Simulation summary

Within r2SCAN0, Zr₂O(AsO₄)₂ (#64) is found to have a heat of formation of -2.51 eV/atom.
Mg5Rh6As6 (Im-3m) was studied in PBEsol, where its heat of formation equals -0.63 eV/atom.
Fr2Sr2Ta3O10 (I4/mmm) was studied in r2SCAN+rVV10, where its heat of formation equals -3.06 eV/atom.
Within r2SCAN+U+rVV10, Fe₉O₁₀ (#2) is found to have a heat of formation of -1.48 eV/atom.